## interstitial H in non-crystalline InGaZnO4
HISS + transition-state theory with r2SCAN prefactors results
remark: a learned potential made the glass; the activation energy is too high, to judge by measurements
standard deviation over samples of the activation energy of the defect's diffusivity (charge +1, 100 to 400 °C): 0.26 eV

## amorphous SiO2 surface with an OH density of 4.1 nm⁻², HfCl4 adsorbed on a full inhibitor layer of butyl(dimethylamino)dimethylsilane (bound by SiMe2(nBu)(NMe2) + H* → SiC6H15* + C2H7N; 2.1 per nm²), in-plane cell area 1.45 nm²
r2SCAN+rVV10 results
remark: not checked against measurements; one patch of a glass that a learned potential made; the slab has a lower form
molecular adsorption energy (negative if bound): -0.80 eV